Simulation summary

DFT (r2SCAN) run on In2RhIr (P4/mmm), Ni substituting for Rh, substitution level 1/8 finished: a-axis length = 4.595 angstrom, lattice parameter c = 3.136 angstrom, average of the 8 shortest interatomic distances from the doping site = 2.761 angstrom, relative change in volume per atom = -0.325 %
PET-OMat-S (machine-learned potential) run on AuLaSi (P-6m2) finished: E_form = -0.86 eV per atom